Q: What does rev-vdW-DF2 give for CHCHCCHO adsorbed on Cu(111)?
A: The nearest surface Cu distance from adsorbate C is 1.96 angstrom, the nearest surface Cu distance from adsorbate O is 2.01 angstrom, the longest C-H bond length in the adsorbate is 1.11 angstrom, the longest C–C bond in the adsorbed species is 1.44 angstrom and the internal C-O bond length of the adsorbate is 1.28 angstrom.